First-principles data

[PBE] Ag2NiSn [P4/nmm], (100) surface, 4.2 Å film: vacuum work function = 4.07 eV
[PBE+D3] Sn3ZnO4 [Amm2], sheet, 1 layer (remark: doubtful): CBM depth below vacuum = 2.59 eV